crystal	space group	case	method	remark	result
Pt5Se9Te	P1	-	r²SCAN+rVV10	-	lattice parameter along the a axis 3.766 Å; lattice constant b 6.457 Å; c 14.05 Å
Ba4IrS6	R-3c	-	DFT (PBEsol)	doubtful: the average over energy may be far from the value at the Fermi level itself, and can even change the other way	density of states N(E) averaged over approximately EF ± 0.4 eV 0.555 states/eV per atom
In2Al3P3Sb2	R3m	-	HSE06 hybrid DFT	-	calculated lowest direct band-gap energy E_dir 0.287 eV
SrInN(100) surface	P4/nmm	t_film = 7.7 Å	HSE06 hybrid DFT	doubtful: the gap is so narrow that the bands may be crossed or inverted	calculated band gap 0.11 eV
Al6As5Sb	P-4m2	-	RS-DDH	-	calculated widest gap in the density of states around EF 1.727 eV; calculated energy separation between the highest filled and lowest empty states 1.727 eV
VSnSe4	-	substitutional S on the Se site (S_Se) (next to 2 Sn and 1 V) in a sheet, with 4.17% sulfur	DFT (PBEsol)	doubtful: the cells may differ in a second way, such as a distortion that only some of them made, so their differences needn't come from the stated change	work function 5.47 eV
Ti2IrGe2	P4/mnc	neutral Ir vacancy (V_Ir), 40-atom supercell, referenced to the pure elements	HSE06 hybrid DFT	doubtful: it includes the strain energy of another functional's geometry	formation enthalpy 2.50 eV
Ti5Zn2Al(100) surface	I4/mmm	t_film = 5.9 Å	HSE06 hybrid DFT	-	density of states N(E) averaged over approximately EF ± 0.2 eV 0.744 states/eV per atom
Pt8Bi	C2/m	-	DFT (PBEsol)	-	cell volume per atom 16.0 Å³/atom
Y6In2O	Fm-3m	neutral Y vacancy, 36-atom cell	HSEsol	-	density of states N(E) averaged over approximately EF ± 0.4 eV 0.754 states/eV per atom
Mg14ZnGa	P-6m2	neutral Mg vacancy (next to 1 Ga, 10 Mg and 1 Zn), 48-atom cell	HISS	doubtful	density of states N(E) averaged over approximately EF ± 0.4 eV 0.296 states/eV per atom
kesterite Cu2ZnGeTe4	-	-	MS0	-	calculated widest gap in the density of states around EF 0.260 eV; calculated energy separation between the highest filled and lowest empty states 0.000 eV